Calculated properties

crystal & symmetry & system & method & remark & ΔH$_{f}$ [eV atom⁻¹] \\
\hline
AuCaPSr & Cm & - & r2SCAN+rVV10 & - & -0.96 \\
BiTe$_{2}$Y$_{3}$ & C2/m & - & PET-OMat-S (machine-learned potential) & - & -1.19 \\
NiPdSnTi & F-43m & - & GGA-PBEsol & - & -0.53 \\
FOPu & P4/nmm & - & SevenNet-l3i5 (machine-learned potential) & - & -3.48 \\
Co$_{2}$Sc$_{3}$Zn & P4/mmm & - & vdW-DF & doubtful: it includes the strain energy of another functional's geometry & -0.39 \\
S$_{6}$Sn$_{2}$Te & P-31m & ultrathin sheet, 1 layer thick & rVV10 & - & -0.25 \\
AgCaCuSi$_{2}$ & I-4m2 & - & AM05 & - & -0.36 \\
MgRh$_{5}$Ti$_{4}$ & P4/mmm & - & r2SCAN+SOC & doubtful: it includes the strain energy of another functional's geometry & -0.81 \\
Ag$_{2}$AlGaO$_{8}$Zn$_{4}$ & Amm2 & - & HSE & - & -1.56 \\
AsBi$_{3}$Sb$_{2}$Y$_{6}$ & C2 & - & TM & doubtful: it includes the strain energy of another functional's geometry & -1.14 \\
Sc4PtIn3 & P4/mmm & - & r²SCAN & - & -0.75 \\
Ta8Nb5 & P-1 & - & r²SCAN & - & 0.00 \\
As$_{2}$Fe$_{2}$SeTe & P-1 & - & mBEEF & doubtful: it includes the strain energy of another functional's geometry & -0.27 \\
Ag$_{3}$PTe$_{4}$ & Pmn2$_{1}$ & - & LDA & doubtful: it includes the strain energy of another functional's geometry & 0.11 \\
Mo2O3 & R-3c & - & r²SCAN & - & -1.91 \\
GaRu$_{4}$SiV$_{2}$ & P4$_{2}$/mmc & - & MS2 & doubtful: it includes the strain energy of another functional's geometry & -0.54 \\
SSe$_{2}$Sr$_{6}$Te$_{3}$ & Cm & - & r²SCAN & - & -2.20 \\
LaYNiCu & Amm2 & - & LDA & doubtful: it includes the strain energy of another functional's geometry & -0.21 \\
K$_{2}$O$_{4}$PtRb & I-4m2 & - & HSE & doubtful: it includes the strain energy of another functional's geometry & -0.83 \\
Ta4GaTeSe3S4 & R3m & - & r2SCAN+SOC & - & -0.98 \\
As$_{2}$CuIn$_{4}$LiS$_{4}$ & Pmn2$_{1}$ & - & PBEsol+D3 & doubtful: it includes the strain energy of another functional's geometry & -0.58 \\
Rh$_{4}$Sn$_{3}$Sr$_{2}$Zn & P-4m2 & - & optB86b-vdW & doubtful: it includes the strain energy of another functional's geometry & -0.60 \\
In$_{2}$S$_{5}$SeY$_{2}$ & Cm & - & rev-vdW-DF2 & - & -1.37 \\
BaO$_{6}$Sc$_{2}$Sr$_{2}$ & I4/mmm & - & HSE & - & -3.16 \\